Computed values

Compound  System  Method  Remark  Result
Sr–Xe pair (neutral atoms, isolated)  most stable electronic state found, E = 0 for the dissociated atoms  scalar-relativistic r2SCAN  not checked against measurements  pair interaction energy at an interatomic distance of 2.4 Å 3.273 eV; pair interaction energy at an interatomic distance of 2.6 Å 1.813 eV; pair interaction energy at an interatomic distance of 2.8 Å 1.036 eV; pair interaction energy at an interatomic distance of 3 Å 0.619 eV; pair interaction energy at an interatomic distance of 3.25 Å 0.347 eV; pair interaction energy at an interatomic distance of 3.5 Å 0.206 eV
Ba–Hg pair (neutral atoms, isolated)  most stable electronic state found, E = 0 for the dissociated atoms  scalar-relativistic ωB97M-V  not checked against measurements  pair interaction energy at an interatomic distance of 0.4 Å 9313.0 eV; pair interaction energy at an interatomic distance of 0.45 Å 6534.1 eV; pair interaction energy at an interatomic distance of 0.5 Å 4742.5 eV; pair interaction energy at an interatomic distance of 0.6 Å 2642.8 eV; pair interaction energy at an interatomic distance of 0.7 Å 1531.3 eV; pair interaction energy at an interatomic distance of 0.8 Å 934.6 eV
Ga–Pb pair (neutral atoms, isolated)  most stable electronic state found, E = 0 for the dissociated atoms  scalar-relativistic LDA  not checked against measurements; lacks spin-orbit coupling, which matters here  pair interaction energy at an interatomic distance of 1.8 Å 3.777 eV; pair interaction energy at an interatomic distance of 2 Å 0.083 eV; pair interaction energy at an interatomic distance of 2.2 Å -1.540 eV; pair interaction energy at an interatomic distance of 2.4 Å -2.364 eV
an isolated pair of neutral Ir and Pb atoms  lowest electronic state found, relative to the separate atoms  scalar-relativistic Hartree-Fock  not checked against measurements; lacks spin-orbit coupling, which matters here  pair interaction energy at an interatomic distance of 1.2 Å 160.4 eV; pair interaction energy at an interatomic distance of 1.3 Å 106.1 eV; pair interaction energy at an interatomic distance of 1.4 Å 70.62 eV; pair interaction energy at an interatomic distance of 1.5 Å 46.41 eV; pair interaction energy at an interatomic distance of 1.6 Å 30.45 eV; pair interaction energy at an interatomic distance of 1.8 Å 12.71 eV
pair of neutral Al atoms in vacuum  most stable electronic state found, E = 0 for the dissociated atoms  scalar-relativistic MP2  not checked against measurements  pair interaction energy at an interatomic distance of 1.4 Å 12.70 eV; pair interaction energy at an interatomic distance of 1.5 Å 8.824 eV; pair interaction energy at an interatomic distance of 1.6 Å 5.837 eV; pair interaction energy at an interatomic distance of 1.8 Å 1.900 eV; pair interaction energy at an interatomic distance of 2 Å -0.142 eV; pair interaction energy at an interatomic distance of 2.2 Å -1.047 eV
an isolated pair of neutral B and As atoms  lowest electronic state found, relative to the separate atoms  scalar-relativistic ωB97M-V  not checked against measurements  pair interaction energy at an interatomic distance of 0.35 Å 972.6 eV; pair interaction energy at an interatomic distance of 0.4 Å 699.8 eV; pair interaction energy at an interatomic distance of 0.45 Å 502.7 eV; pair interaction energy at an interatomic distance of 0.5 Å 364.7 eV; pair interaction energy at an interatomic distance of 0.6 Å 201.7 eV; pair interaction energy at an interatomic distance of 0.7 Å 119.1 eV
O–As pair (neutral atoms, isolated)  most stable electronic state found, E = 0 for the dissociated atoms  scalar-relativistic r2SCAN  not checked against measurements  pair interaction energy at an interatomic distance of 0.45 Å 732.6 eV; pair interaction energy at an interatomic distance of 0.5 Å 535.2 eV; pair interaction energy at an interatomic distance of 0.6 Å 304.2 eV; pair interaction energy at an interatomic distance of 0.7 Å 182.5 eV; pair interaction energy at an interatomic distance of 0.8 Å 109.8 eV; pair interaction energy at an interatomic distance of 0.9 Å 62.55 eV
an isolated pair of neutral Cu and Pt atoms  lowest electronic state found, relative to the separate atoms  scalar-relativistic ωB97M-V  not checked against measurements; lacks spin-orbit coupling, which matters here  pair interaction energy at an interatomic distance of 1.6 Å 7.754 eV; pair interaction energy at an interatomic distance of 1.8 Å 1.141 eV; pair interaction energy at an interatomic distance of 2 Å -1.394 eV; pair interaction energy at an interatomic distance of 2.2 Å -2.218 eV
H–Ge pair (neutral atoms, isolated)  most stable electronic state found, E = 0 for the dissociated atoms  scalar-relativistic MP2  not checked against measurements  pair interaction energy at an interatomic distance of 0.25 Å 421.3 eV; pair interaction energy at an interatomic distance of 0.3 Å 272.8 eV; pair interaction energy at an interatomic distance of 0.35 Å 185.3 eV; pair interaction energy at an interatomic distance of 0.4 Å 131.2 eV; pair interaction energy at an interatomic distance of 0.45 Å 96.28 eV; pair interaction energy at an interatomic distance of 0.5 Å 72.52 eV
an isolated pair of neutral V and Mn atoms  lowest electronic state found, relative to the separate atoms  scalar-relativistic LDA  not checked against measurements  pair interaction energy at an interatomic distance of 0.2 Å 10675.6 eV; pair interaction energy at an interatomic distance of 0.25 Å 6539.4 eV; pair interaction energy at an interatomic distance of 0.3 Å 4179.0 eV; pair interaction energy at an interatomic distance of 0.35 Å 2798.9 eV; pair interaction energy at an interatomic distance of 0.4 Å 1962.9 eV; pair interaction energy at an interatomic distance of 0.45 Å 1429.4 eV
Sn–Pt pair (neutral atoms, isolated)  most stable electronic state found, E = 0 for the dissociated atoms  scalar-relativistic r2SCAN  not checked against measurements; lacks spin-orbit coupling, which matters here  pair interaction energy at an interatomic distance of 1.8 Å 3.638 eV; pair interaction energy at an interatomic distance of 2 Å -2.229 eV; pair interaction energy at an interatomic distance of 2.2 Å -4.210 eV
an isolated pair of neutral La and Au atoms  lowest electronic state found, relative to the separate atoms  scalar-relativistic r2SCAN  not checked against measurements; r2SCAN's free La atom has a configuration that isn't the lowest in CCSD(T)  pair interaction energy at an interatomic distance of 1.2 Å 133.6 eV; pair interaction energy at an interatomic distance of 1.3 Å 84.46 eV; pair interaction energy at an interatomic distance of 1.4 Å 53.45 eV; pair interaction energy at an interatomic distance of 1.5 Å 33.57 eV; pair interaction energy at an interatomic distance of 1.6 Å 20.69 eV; pair interaction energy at an interatomic distance of 1.8 Å 6.879 eV
Ge–Zr pair (neutral atoms, isolated)  most stable electronic state found, E = 0 for the dissociated atoms  scalar-relativistic CCSD(T)  not checked against measurements  pair interaction energy at an interatomic distance of 0.4 Å 3825.0 eV; pair interaction energy at an interatomic distance of 0.45 Å 2733.3 eV; pair interaction energy at an interatomic distance of 0.5 Å 2021.4 eV; pair interaction energy at an interatomic distance of 0.6 Å 1093.9 eV; pair interaction energy at an interatomic distance of 0.7 Å 610.2 eV; pair interaction energy at an interatomic distance of 0.8 Å 365.5 eV
Nb–I pair (neutral atoms, isolated)  most stable electronic state found, E = 0 for the dissociated atoms  scalar-relativistic Hartree-Fock  not checked against measurements  pair interaction energy at an interatomic distance of 0.8 Å 635.9 eV; pair interaction energy at an interatomic distance of 0.9 Å 407.2 eV; pair interaction energy at an interatomic distance of 1 Å 271.9 eV; pair interaction energy at an interatomic distance of 1.1 Å 185.5 eV; pair interaction energy at an interatomic distance of 1.2 Å 127.9 eV; pair interaction energy at an interatomic distance of 1.3 Å 88.55 eV
Sb–Hg pair (neutral atoms, isolated)  most stable electronic state found, E = 0 for the dissociated atoms  scalar-relativistic ωB97M-V  not checked against measurements  pair interaction energy at an interatomic distance of 0.9 Å 543.7 eV; pair interaction energy at an interatomic distance of 1 Å 347.6 eV; pair interaction energy at an interatomic distance of 1.1 Å 224.1 eV; pair interaction energy at an interatomic distance of 1.2 Å 145.5 eV; pair interaction energy at an interatomic distance of 1.3 Å 94.48 eV; pair interaction energy at an interatomic distance of 1.4 Å 61.54 eV
B–La pair (neutral atoms, isolated)  most stable electronic state found, E = 0 for the dissociated atoms  scalar-relativistic LDA  not checked against measurements  pair interaction energy at an interatomic distance of 0.45 Å 797.5 eV; pair interaction energy at an interatomic distance of 0.5 Å 593.4 eV; pair interaction energy at an interatomic distance of 0.6 Å 339.5 eV; pair interaction energy at an interatomic distance of 0.7 Å 204.5 eV; pair interaction energy at an interatomic distance of 0.8 Å 128.5 eV; pair interaction energy at an interatomic distance of 0.9 Å 81.93 eV